First-principles data

formula; symmetry; method; r2SCAN electron mean free path at 300 K [nm]
Ra2RhH4; I4/mmm; phonons alone in r2SCAN, at 300 K; 15.8
Zr2GeAsTe2; P-4m2, No. 115; phonons alone in r2SCAN, at 300 K; 13.3
CoPtBe2; Fm-3m, No. 225; phonons alone in r2SCAN, at 300 K; 31.9
Lu2PS; I41/amd; phonons alone in r2SCAN, at 300 K; 11.2
PdBi2; Fm-3m, No. 225; phonons alone in r2SCAN, at 300 K; 14.1
CaYNiH5; I4mm, No. 107; phonons alone in r2SCAN, at 300 K; 19.2
Li2PtAu; P4/mmm, No. 123; phonons alone in r2SCAN, at 300 K; 27.8
D022 zirconium trialuminide; -; phonons alone in r2SCAN, at 300 K; 14.9
CaCu2Si2; I4/mmm; phonons alone in r2SCAN, at 300 K; 14.9
LaNiBN; P4/nmm, No. 129; phonons alone in r2SCAN, at 300 K; 4.1
BaAuSn3; I4mm, No. 107; phonons alone in r2SCAN, at 300 K; 12.6
LuScS2; R-3m, No. 166; phonons alone in r2SCAN, at 300 K; 2.8
zirconium monophosphide; R3m, No. 160; phonons alone in r2SCAN, at 300 K; 13.0
SrAuSi; P-6m2, No. 187; phonons alone in r2SCAN, at 300 K; 6.7
Mg3In2N; P-3m1, No. 164; phonons alone in r2SCAN, at 300 K; 10.8
niobium monoxide; Pm-3m, No. 221; phonons alone in r2SCAN, at 300 K; 8.1
PrPd6Si4; P-6m2; phonons alone in r2SCAN, at 300 K; 6.7
Hf2CN; R-3m, No. 166; phonons alone in r2SCAN, at 300 K; 9.9
LiLa2Sn4; Amm2, No. 38; phonons alone in r2SCAN, at 300 K; 8.4
Hf2CP; P6_3/mmc, No. 194; phonons alone in r2SCAN, at 300 K; 5.7
Cu3Au-type ScPt3; -; phonons alone in r2SCAN, at 300 K; 8.8
LiZnGe; P-6m2; phonons alone in r2SCAN, at 300 K; 14.4
TaMoAs2; P-6m2, No. 187; phonons alone in r2SCAN, at 300 K; 6.4
MgIr2Al; Fm-3m, No. 225; phonons alone in r2SCAN, at 300 K; 50.0
Ti2SnB2; P-6m2, No. 187; phonons alone in r2SCAN, at 300 K; 17.5
RhAl5; I4/mcm, No. 140; phonons alone in r2SCAN, at 300 K; 6.8
Ni4Be3Si3; P-3m1, No. 164; phonons alone in r2SCAN, at 300 K; 21.4
CuSiP2; I-42d, No. 122; phonons alone in r2SCAN, at 300 K; 4.3
TiTa2C2; R-3m; phonons alone in r2SCAN, at 300 K; 17.3
Ir3Be2Si; P-3m1, No. 164; phonons alone in r2SCAN, at 300 K; 54.9
LiMgHg2; Fm-3m, No. 225; phonons alone in r2SCAN, at 300 K; 10.3
TiAl3-type Pd3In; -; phonons alone in r2SCAN, at 300 K; 26.5